PBEsol run on MgCa4 (P-421c, No. 114), (110) slab, 9.9 Å slab finished: calculated VBM–CBM gap = 0.0 eV
HSE06 run on Pd6Ca2Sb (C2/m, No. 12), (001) slab, 12.1 Å slab finished: calculated VBM–CBM gap = 0.0 eV
HSE12 run on AuSrSbTe3 (P21/m, No. 11), (010) slab, 11.0 Å slab finished: calculated VBM–CBM gap = 1.4 eV
HSE12s run on GaCu4Y5 (P4/mmm, No. 123) finished: calculated VBM–CBM gap = 0.0 eV
AM05 run on TiRhPtZn (I-4m2), (100) surface, 10.0 Å film finished: calculated VBM–CBM gap = 0.0 eV
M06-SX run on Cd3Se2S (F222, No. 22) finished: calculated VBM–CBM gap = 1.7 eV
HSE12s run on CuTlF3 (I4/mcm, No. 140), (100) slab, 8.9 Å slab finished: calculated VBM–CBM gap = 0.0 eV
PBEsol run on LiAl2In3S4Se4 (P-4) finished: calculated VBM–CBM gap = 1.4 eV
PBEsol run on InRuZr6 (R-3, No. 148), (10-10) slab, 4.7 Å slab finished: calculated VBM–CBM gap = 0.0 eV
HSE06+D3(BJ) run on IrLi2I5Br (Cm, No. 8) (remark: doubtful: a missing or small moment may come from starting with too little spin, or none) finished: calculated VBM–CBM gap = 0.0 eV
r2SCAN run on Mn2CoSn (F-43m), (110) surface, 6.3 Å film finished: calculated VBM–CBM gap = 0.0 eV
HSE06 run on GaMg2Ca3 (Cmmm, No. 65), (010) slab, 16.1 Å slab finished: calculated VBM–CBM gap = 0.0 eV